Simulation summary

RhPt5 (Cmmm), biaxial ε∥ = -3%, (010) plane; MACE-MPA-0 (machine-learned potential); volume 15.2 Å³ per atom
V6GaSb (Pm-3), at the lattice parameters of V6SnSb; WC; density of states within about 0.2 eV of the Fermi level 1.670 states/eV per atom